Simulation summary

Task: estimate the r2SCAN result for SnC [P63mc] (+1.6% uniaxial strain along [11-20], other dimensions held).
Answer: effective mass of electrons 0.09 m_e

Q: What does PBEsol give for Y3AlO6 [R3] (at 12 GPa)?
A: The effective mass of electrons is 0.64 m_e.

Q: What does r2SCAN give for Cd3Be5S4Se4 [No. 156] (P = 16 GPa)?
A: The effective mass of electrons is 0.33 m_e.

Task: estimate the r2SCAN result for ScBr2I [No. 12] (remark: doubtful).
Answer: effective mass of electrons 1.47 m_e

Task: estimate the LDA result for SnSi5C6 [No. 115] (remark: doubtful).
Answer: effective mass of electrons 0.29 m_e

Task: estimate the r²SCAN+D3(BJ) result for Cd2Al2Te5 [No. 164].
Answer: effective mass of electrons 0.26 m_e

Task: estimate the r²SCAN+D3(BJ) result for Sb2S2Se [No. 160].
Answer: effective mass of electrons 0.26 m_e

Q: What does r2SCAN give for Rb2TeCl4Br2 [No. 139] (under uniaxial strain of +0.8% in the [110] direction)?
A: The effective mass of electrons is 0.53 m_e.

Q: What does HSE06 give for KNa2AsO4 [No. 121]?
A: The effective mass of electrons is 0.45 m_e.

Q: What does LDA give for GeF4 [No. 15]?
A: The effective mass of electrons is 0.64 m_e.

Task: estimate the rSCAN result for Na2CdBr4 [No. 65] (under uniaxial strain of -0.75% in the [001] direction).
Answer: effective mass of electrons 0.39 m_e

Task: estimate the r2SCAN result for PbMoO4 [No. 88] (P = 16 GPa).
Answer: effective mass of electrons 0.92 m_e

Task: estimate the r2SCAN result for Ba2ZnO3 [No. 164].
Answer: effective mass of electrons 0.37 m_e

Q: What does rVV10 give for C8H8I4 [P21/c]?
A: The effective mass of electrons is 1.78 m_e.

Task: estimate the r2SCAN result for Mg2AlVO6 [R3] (remark: doubtful).
Answer: effective mass of electrons 2.32 m_e

Q: What does r2SCAN give for Be2AsN3 [No. 36]?
A: The effective mass of electrons is 0.55 m_e.

Q: What does PBEsol give for BaBiCuSe3 [Cmcm] (on the lattice of BaBiCuTe3) (remark: doubtful)?
A: The effective mass of electrons is 0.29 m_e.

Task: estimate the GLLB-SC result for C14H14N4O6 [No. 2] (P = 4.5 GPa).
Answer: effective mass of electrons 2.87 m_e

Q: What does LDA give for C2H4N2O2 [No. 14] (P = 6 GPa)?
A: The effective mass of electrons is 1.13 m_e.

Q: What does PBEsol give for CdZrF6 [No. 67]?
A: The effective mass of electrons is 0.65 m_e.

Q: What does vdW-DF2 give for ordered Al0.8In0.2P0.4Sb0.6 [No. 44] (under uniaxial strain of +0.75% in the [001] direction) (remark: doubtful: the gap is so narrow that the bands may be inverted)?
A: The effective mass of electrons is 0.05 m_e.

Task: estimate the PBEsol result for KAg3HgC6N6 [P312] (remark: doubtful: it relaxed to a cell whose proportions differ from the given one's by over 8%).
Answer: effective mass of electrons 0.49 m_e

Task: estimate the r2SCAN result for BaLa2MgS5 [No. 140] (under uniaxial strain of +2% in the [110] direction).
Answer: effective mass of electrons 0.55 m_e

Task: estimate the r2SCAN result for Cs2In3I2Br3 [No. 12].
Answer: effective mass of electrons 0.90 m_e

Task: estimate the MS-PBEl result for BaSr2CdTe4 [No. 10].
Answer: effective mass of electrons 0.16 m_e

Q: What does TASK give for IrAsTe [No. 29] (under uniaxial strain of -1.5% in the [010] direction)?
A: The effective mass of electrons is 0.84 m_e.

Q: What does PBEsol give for MgHfTiO5 [No. 36] (remark: doubtful)?
A: The effective mass of electrons is 2.41 m_e.

Q: What does mBJ give for SrAl2TiO6 [No. 155] (at the lattice parameters of SrAl2ZrO6)?
A: The effective mass of electrons is 1.48 m_e.

Q: What does r2SCAN give for PbCdS2 [No. 156]?
A: The effective mass of electrons is 0.42 m_e.

Q: What does r²SCAN+D4 give for SOI2 [No. 11]?
A: The effective mass of electrons is 1.04 m_e.

Q: What does r2SCAN give for K3SbO4 [No. 218] (biaxial ε∥ = -4.5%, (001) plane)?
A: The effective mass of electrons is 0.50 m_e.

Task: estimate the r2SCAN result for BaCu2O4 [I41/a] (remark: doubtful).
Answer: effective mass of electrons 7.72 m_e